Calculated properties

bismuth trifluoride (space group Cmcm, orthorhombic) was studied in PET-MAD-S 1.6 (machine-learned potential), where its formation energy equals -2.63 eV/atom. In experiments on BiF3 (phase not stated), the formation enthalpy is -887 kJ/mol (298 K).
ordered Mg0.2Hg0.2Zn0.6Te (space group R3m, rhombohedral) was studied in optB88-vdW, where its formation energy equals -0.46 eV/atom.